Computed values

We ran r2SCAN with HSE06 band edges on La3Co on amorphous HfO2 (remark: a learned potential made the glass; doubtful) and found that its φ$_{Bp}$ is 4.65 eV.

When bcc Li(110) on top of cubic YZn(110) is calculated with r2SCAN+rVV10, the W$_{sep}$ is 1.50 J/m^2, the minimum interfacial distance is 2.78 Å and the contact potential difference V$_{CPD}$ is -0.512 eV.

When cubic Si(111) with a scheelite-type CaZnF$_4$(112) overlayer, coincidence cell 2 is calculated with r2SCAN+rVV10 with HSE06 band edges, the valence band lineup (film measured from the substrate) is -4.65 eV and the conduction band lineup (film measured from the substrate) is 2.06 eV.

We ran r2SCAN+rVV10 on cubic IrP$_3$(100) on top of orthorhombic SiS$_2$(010) and found that its W$_{sep}$ is 0.259 J/m^2, its minimum interfacial distance is 3.37 Å and its interface dipole potential step ΔV is 0.0847 eV.

When hexagonal CdS(10$\bar{1}$0) on top of orthorhombic Ag$_2$GeS$_3$(110), coincidence cell 3 is calculated with r2SCAN+rVV10, the W$_{sep}$ is 0.537 J/m^2, the minimum interfacial distance is 2.29 Å and the interface dipole potential step ΔV is -0.181 eV.

We ran r2SCAN+rVV10 with HSE06 band edges on monolayer PtS2 on TiSe2 (remark: this method failed a lab check: a barrier's change between two contacts, against spectra) and found that its φ$_{Bn}$ is 1.21 eV and its φ$_{Bp}$ is 1.44 eV.

When P-3m1 Ta2C(0001) on Fm-3m BaO(100) is calculated with r2SCAN+rVV10 (remark: this method failed a lab check: work of separation), the W$_{sep}$ is 1.27 J/m^2.

We ran r2SCAN+rVV10 with HSE06 band edges on orthorhombic CrSBr(001) with a cubic ZnGa$_2$O$_4$(110) overlayer and found that its valence band lineup (film measured from the substrate) is -0.395 eV and its conduction band lineup (film measured from the substrate) is 2.29 eV.

When a Zr(0001) contact to 1L-SnO is calculated with r2SCAN+rVV10 with HSE06 band edges (remark: this method failed a lab check: a barrier's change between two contacts, against spectra), the φ$_{Bn}$ is 1.59 eV and the φ$_{Bp}$ is 2.40 eV.

We ran r2SCAN+rVV10 with HSE06 band edges on I4/mmm Y2BiO2(001) on I4mm Pb2ZrTiO6(100) [perovskite (110)] (remark: this method failed a lab check: a barrier's change between two metals on one substrate) and found that its φ$_{Bp}$ is 3.13 eV.

When MgBa$_2$O$_3$ [P$\bar{3}$m1] is calculated with DFT (r2SCAN), the heat of formation is -2.52 eV atom⁻¹.

When a film of Re on Ge(110) is calculated with DFT (r2SCAN), the interfacial energy is 1.61 J/m^2.

When monoclinic Co$_2$Al$_9$(001) on top of cubic NdSe(100) is calculated with r2SCAN+rVV10, the W$_{sep}$ is 1.87 J/m^2, the minimum interfacial distance is 2.34 Å and the contact potential difference V$_{CPD}$ is 2.05 eV.

We ran HSE06 with r2SCAN's spin-orbit shift on ScOBr/GeS bilayer and found that its calculated band gap E$_g$ of the bottom layer is 2.38 eV and its calculated band gap E$_g$ of the top layer is 4.83 eV.

When cubic Si(110) with a cubic CaS(100) overlayer, coincidence cell 4 is calculated with r2SCAN+rVV10 with HSE06 band edges, the valence band lineup (film measured from the substrate) is -2.06 eV and the conduction band lineup (film measured from the substrate) is 0.216 eV.

We ran r2SCAN+rVV10 on hexagonal Zn(0001) on top of cubic MgAu(111) and found that its W$_{sep}$ is 1.66 J/m^2, its minimum interfacial distance is 2.60 Å and its contact potential difference V$_{CPD}$ is -0.0692 eV.

When orthorhombic W$_2$C(010) on top of rhombohedral MgPdF$_6$(01$\bar{1}$2) is calculated with r2SCAN+rVV10 with HSE06 band edges (remark: this method failed a lab check: a barrier's change between two metals on one substrate), the φ$_{Bn}$ is 1.08 eV and the φ$_{Bp}$ is 3.16 eV.

We ran DFT (r2SCAN) on a FeRu gate electrode on a-HfO$_2$ (remark: a learned potential made the glass; this method failed a lab check: effective work function on HfO₂) and found that its effective workfunction Φ$_{eff}$ is 4.32 eV.

When a Mg(10$\bar{1}$0) contact to 1L-TiS$_3$ is calculated with r2SCAN+rVV10 (remark: the sheet didn't stay whole), the rigid work of separation is 4.32 J/m^2, the monolayer–substrate separation is 1.22 Å, the work function Φ of the contact is 3.73 eV and the vacuum level (VL) shift due to the added sheet is 1.08 eV.

When the β-Ga$_2$O$_3$/β-(Al$_{0.125}$Ga$_{0.875}$)$_2$O$_3$ heterojunction, (001) orientation, at the in-plane lattice constant of β-Ga$_2$O$_3$ is calculated with a dielectric-dependent hybrid with spin–orbit coupling, the conduction band lineup (second layer measured from the first layer) is 0.177 eV, the calculated band gap E$_g$ of the first layer is 5.04 eV and the calculated band gap E$_g$ of the second layer is 5.23 eV.

We ran r2SCAN+rVV10 with HSE06 band edges on monolayer GaS on NiSi2(111) (remark: this method failed a lab check: a barrier's change between two contacts, against spectra) and found that its φ$_{Bn}$ is 0.908 eV and its φ$_{Bp}$ is 2.37 eV.

When Mo$_{0.25}$W$_{0.75}$Te$_2$/PtTe$_2$ bilayer is calculated with HSE06 with r2SCAN's spin-orbit shift, the calculated band gap E$_g$ of the bottom layer is 0.646 eV and the calculated band gap E$_g$ of the top layer is 1.22 eV.

We ran r2SCAN+rVV10 on tetragonal RbN$_3$(100) on top of rhombohedral LaCuO$_2$(01$\bar{1}$2) and found that its W$_{sep}$ is 0.681 J/m^2, its minimum interfacial distance is 2.69 Å and its interface dipole potential step ΔV is -0.361 eV.

When trigonal Mg$_3$Nb$_6$O$_{11}$(10$\bar{1}$0) with a trigonal MgCl$_2$(0001) overlayer is calculated with r2SCAN+rVV10 with HSE06 band edges, the valence band lineup (film measured from the substrate) is -4.36 eV and the conduction band lineup (film measured from the substrate) is 1.46 eV.

When orthorhombic Sc$_2$Te$_3$(001) with an orthorhombic Ba$_2$ZnAs$_2$(010) overlayer is calculated with r2SCAN+rVV10 with HSE06 band edges, the valence band lineup (film measured from the substrate) is -0.240 eV and the conduction band lineup (film measured from the substrate) is 0.548 eV.

When Ta3Ti on amorphous HfO2 is calculated with r2SCAN with HSE06 band edges (remark: a learned potential made the glass; doubtful), the φ$_{Bp}$ is 4.17 eV.

We ran r2SCAN+rVV10 on I4/mmm Pt2Si(101) on Fm-3m BaF2(110), fit 2 and found that its minimum interfacial distance is 2.31 Å and its interface dipole potential step ΔV is 1.51 eV.

When monolayer WSSe (S side down) on Pt3Sn(111) is calculated with r2SCAN+rVV10, the rigid work of separation is 0.805 J/m^2, the monolayer–substrate separation is 2.65 Å, the work function Φ of the contact is 5.23 eV and the vacuum level (VL) shift due to the added sheet is -1.05 eV.

We ran DFT (r2SCAN) on beryllium selenide (BeSe) [P6$_3$/mmc] and found that its B$_0$ is 93 GPa. Measurements on BeSe (F-43m) find a bulk modulus of 92.2 GPa.

We ran r2SCAN+rVV10 on Fm-3m Au(111) on I41/a CaMoO4(112) and found that its minimum interfacial distance is 2.31 Å and its interface dipole potential step ΔV is 0.323 eV.

We ran r2SCAN+rVV10 with HSE06 band edges on Pmmn Ag3Sn(001) on I41/a NbO2(100) (remark: this method failed a lab check: a barrier's change between two metals on one substrate) and found that its φ$_{Bn}$ is 0.448 eV and its φ$_{Bp}$ is 1.07 eV.

We ran r2SCAN+rVV10 on sulvanite-type Cu$_3$VSe$_4$(110) on top of SiC(110) [F$\bar{4}$3m] and found that its W$_{sep}$ is 1.23 J/m^2, its minimum interfacial distance is 1.94 Å and its interface dipole potential step ΔV is -0.828 eV.